Computed values

Al5 Ni1 Ru1 [#160] / GGA-PBEsol / density of states N(E) averaged over approximately E$_F$ ± 0.2 eV 0.464 states/eV per atom
L12 ScPd3 [Pm-3m] / PBEsol+SOC / density of states N(E) averaged over approximately E$_F$ ± 0.2 eV 0.662 states/eV per atom / mean Fermi velocity ⟨v$_F$⟩ 3.611 10⁵ m/s
NiAs-type CuSn / MS2 / density of states N(E) averaged over approximately E$_F$ ± 0.2 eV 0.307 states/eV per atom / mean Fermi velocity ⟨v$_F$⟩ 11.96 10⁵ m/s
NbRh [P4/mmm] / r²SCAN / density of states N(E) averaged over approximately E$_F$ ± 0.2 eV 0.795 states/eV per atom / mean Fermi velocity ⟨v$_F$⟩ 6.253 10⁵ m/s
Ag1 Bi1 Cu1 Sn1 [#156] / GGA-PBE / density of states N(E) averaged over approximately E$_F$ ± 0.2 eV 0.405 states/eV per atom
Ge1 Ni2 Si1 [#25], (001) biaxial strain, ε = +1% / GGA-PBEsol / density of states N(E) averaged over approximately E$_F$ ± 0.2 eV 0.315 states/eV per atom / mean Fermi velocity ⟨v$_F$⟩ 5.787 10⁵ m/s / average in-plane stress (σ$_{xx}$ + σ$_{yy}$)/2 (tensile > 0) 2.758 GPa
P1 Pb1 Sb1 Sn1 [#160] / LAK / density of states N(E) averaged over approximately E$_F$ ± 0.2 eV 0.453 states/eV per atom / mean Fermi velocity ⟨v$_F$⟩ 7.189 10⁵ m/s
TiNbAlC [P-6m2], -0.8% biaxial strain in the (0001) plane / DFT-LDA / density of states N(E) averaged over approximately E$_F$ ± 0.2 eV 0.329 states/eV per atom / energy relative to the unstrained structure 2.103 meV/atom / average in-plane stress (σ$_{xx}$ + σ$_{yy}$)/2 (tensile > 0) -3.072 GPa
SnSi3C2Ge2 [Pmm2], +1.6% biaxial strain in the (001) plane / r²SCAN / density of states N(E) averaged over approximately E$_F$ ± 0.2 eV 0.212 states/eV per atom / average in-plane stress (σ$_{xx}$ + σ$_{yy}$)/2 (tensile > 0) 0.374 GPa
CuAl2-type Zr$_2$Ni, +1.6% biaxial strain in (001), no Poisson relaxation / BLYP / density of states N(E) averaged over approximately E$_F$ ± 0.2 eV 1.233 states/eV per atom / energy relative to the unstrained structure 8.338 meV/atom / average in-plane stress (σ$_{xx}$ + σ$_{yy}$)/2 (tensile > 0) 4.102 GPa
Ni8CN [P4/mmm], no spin / DFT-LDA / density of states N(E) averaged over approximately E$_F$ ± 0.2 eV 1.704 states/eV per atom
Ni4Cd3Ge3 [P2/m], at 5 GPa / GGA-PBEsol / density of states N(E) averaged over approximately E$_F$ ± 0.2 eV 0.337 states/eV per atom
TiTaNb2N4 [P4/mmm], at 3 GPa / r²SCAN / density of states N(E) averaged over approximately E$_F$ ± 0.2 eV 0.427 states/eV per atom
rutile NbO2 [P42/mnm] / DFT-LDA / density of states N(E) averaged over approximately E$_F$ ± 0.2 eV 0.502 states/eV per atom
IrNi2Cu2 [R-3m], on the lattice of CoNi2Cu2 / r²SCAN / density of states N(E) averaged over approximately E$_F$ ± 0.2 eV 0.904 states/eV per atom
Si3 Sn2 [#44] / DFT-LDA / density of states N(E) averaged over approximately E$_F$ ± 0.2 eV 0.045 states/eV per atom
Nb2 Pd1 Te6, nanosheet, in-plane strain: +0.75%, biaxial / rev-vdW-DF2 / density of states N(E) averaged over approximately E$_F$ ± 0.2 eV 0.295 states/eV per atom / energy relative to the unstrained structure 0.866 meV/atom / average in-plane stress σ$_{2D}$ (+ tensile, − compressive) 0.467 N/m
Ag1 Al1 [#166], uniaxial strain ε = +2.4% along [0001] / r²SCAN / density of states N(E) averaged over approximately E$_F$ ± 0.2 eV 0.295 states/eV per atom / mean Fermi velocity ⟨v$_F$⟩ 10.19 10⁵ m/s / energy relative to the unstrained structure 4.650 meV/atom / axial stress under uniaxial loading (tensile positive) 3.825 GPa
SnWS4 [P3m1] / r2SCAN+rVV10 / density of states N(E) averaged over approximately E$_F$ ± 0.2 eV 0.215 states/eV per atom
C4 Mo1 Nb1 V2 [#25], pressurized to 5 GPa / GGA-PBEsol / density of states N(E) averaged over approximately E$_F$ ± 0.2 eV 0.780 states/eV per atom
hexagonal YPdAl [P-62m], -2% biaxial strain in the (11-20) plane / GGA-PBEsol / density of states N(E) averaged over approximately E$_F$ ± 0.2 eV 0.709 states/eV per atom
Au2AgSn2 [P3m1] / RPBE / density of states N(E) averaged over approximately E$_F$ ± 0.2 eV 0.392 states/eV per atom
ZrTi3NbN5 [I4mm] / r²SCAN / density of states N(E) averaged over approximately E$_F$ ± 0.2 eV 0.372 states/eV per atom
Hf1 Sn1 Te8 Zr2, nanosheet / AM05 (remark: doubtful) / density of states N(E) averaged over approximately E$_F$ ± 0.2 eV 0.284 states/eV per atom
Mn2SbPb [P-6m2], +2% biaxial strain in the (0001) plane, other dimensions held / GGA-PBE / density of states N(E) averaged over approximately E$_F$ ± 0.2 eV 0.524 states/eV per atom / mean Fermi velocity ⟨v$_F$⟩ 5.075 10⁵ m/s / spin polarization P close to the Fermi level -8.66 % / highest spin magnetic moment among all atomic sites 3.423 μ_B / average in-plane stress (σ$_{xx}$ + σ$_{yy}$)/2 (tensile > 0) 2.390 GPa
rock-salt YAs [#225] / DFT-LDA / density of states N(E) averaged over approximately E$_F$ ± 0.2 eV 0.115 states/eV per atom / isotropic shear modulus μ (Hill approximation) 59.25 GPa / VRH-averaged elastic modulus E 145.7 GPa / elastic stiffness coefficient c$_{11}$ 218.7 GPa / elastic stiffness coefficient c$_{12}$ 25.18 GPa / elastic stiffness coefficient c$_{44}$ 42.19 GPa
C1 S2 Ti2 [#139], pressurized to 6 GPa / PBE+D3(BJ) (remark: doubtful) / density of states N(E) averaged over approximately E$_F$ ± 0.2 eV 0.288 states/eV per atom
Nb1 S4 W1 [#187], (0001) biaxial strain, ε = +0.5% / DFT-LDA / density of states N(E) averaged over approximately E$_F$ ± 0.2 eV 0.430 states/eV per atom
Zr2WTiSi4 [Pm], -2.4% uniaxial strain along [100] / vdW-DF-C09 / density of states N(E) averaged over approximately E$_F$ ± 0.2 eV 0.565 states/eV per atom
C1 Ge3 [#156], (10-10) biaxial strain, ε = +2.4% / rSCAN / density of states N(E) averaged over approximately E$_F$ ± 0.2 eV 0.139 states/eV per atom
VNbS4 [P-6m2] / r²SCAN / density of states N(E) averaged over approximately E$_F$ ± 0.2 eV 0.459 states/eV per atom / highest spin magnetic moment among all atomic sites 1.098 μ_B
Ta3WMo2 [Amm2], -1.5% uniaxial strain along [010] / GGA-PBE / density of states N(E) averaged over approximately E$_F$ ± 0.2 eV 0.699 states/eV per atom